DFT results

r2SCAN gives the (001) surface of Pt2NiCu3 (space group I41/amd) (11.0 Å film) a calculated band gap of 0.00 eV.
r2SCAN predicts that the (0 1 0) facet of VCoGe (space group Pnma) (thickness t = 5.5 Å) (remark: doubtful) has a calculated band gap of 0.00 eV.
r2SCAN gives the (010) surface of Ag2CdSiSeTe3 (space group Cm) (13.1 Å film) a calculated band gap of 1.10 eV.
r2SCAN gives the (10-10) surface of Ag2Cr2TiSe6 (space group P-31m) (5.4 Å film) a calculated band gap of 0.00 eV.